First-principles data

At the PBEsol on HSE06 geometries level, Al on the Si site paired with a Li interstitial (Al$_{Si}$–Li$_{i}$) in low quartz (O$_{2}$Si) (charge -1, spin 1/2, about C1 symmetry) (remark: this charge is never the stable one) shows a net unpaired spin on all aluminum atoms combined of 0.00 electrons, a net unpaired spin on all lithium atoms combined of 0.02 electrons, a net unpaired spin on all oxygen atoms combined of 0.49 electrons and a net unpaired spin on all silicon atoms combined of 0.50 electrons.
According to DD-PBE0 on HSE06 geometries, Hf on the Al site paired with an Al monovacancy (Hf$_{Al}$–V$_{Al}$) in θ-Al$_{2}$O$_{3}$ (charge +1, spin 3/2, on the Al site with 4 O at a mean 1.77 Å and the Al site with 4 O at a mean 1.77 Å, about Cs symmetry) (remark: the ground state is unsure) has a net unpaired spin on all aluminum atoms combined of -0.04 electrons, a net unpaired spin on all hafnium atoms combined of -0.01 electrons and a net unpaired spin on all oxygen atoms combined of 3.04 electrons.
At the HSE level, Al on the Si site paired with an O-on-N antisite (Al$_{Si}$–O$_{N}$) in sinoite (N$_{2}$OSi$_{2}$) (charge -1, spin 1/2, about C1 symmetry) (remark: this charge is never the stable one) shows a net unpaired spin on all aluminum atoms combined of 0.00 electrons, a net unpaired spin on all nitrogen atoms combined of 0.21 electrons, a net unpaired spin on all oxygen atoms combined of 0.14 electrons and a net unpaired spin on all silicon atoms combined of 0.65 electrons.
According to DD-PBE0 on HSE06 geometries, Al on Y's site next to a vacancy of O in cubic Y2O3 (Ia-3) (charge +1, spin 1/2, on the Y site with 6 O at a mean 2.28 Å, about C1 symmetry) has a net unpaired spin on all aluminum atoms combined of 0.03 electrons, a net unpaired spin on all oxygen atoms combined of 0.30 electrons and a net unpaired spin on all yttrium atoms combined of 0.67 electrons.
According to HSE, Al on the Ge site paired with Al on the Ge site (Al$_{Ge}$–Al$_{Ge}$) in hexagonal GeO$_{2}$ (charge -1, spin 1/2, about C1 symmetry) has a net unpaired spin on all aluminum atoms combined of -0.01 electrons, a net unpaired spin on all germanium atoms combined of 0.00 electrons and a net unpaired spin on all oxygen atoms combined of 1.01 electrons.
According to DD-PBE0 on HSE06 geometries, O on the N site paired with Zr on the Al site (O$_{N}$–Zr$_{Al}$) in AlN (charge +1, spin 1/2, about Cs symmetry) has a net unpaired spin on all aluminum atoms combined of 0.13 electrons, a net unpaired spin on all nitrogen atoms combined of 0.16 electrons, a net unpaired spin on all oxygen atoms combined of 0.07 electrons and a net unpaired spin on all zirconium atoms combined of 0.64 electrons.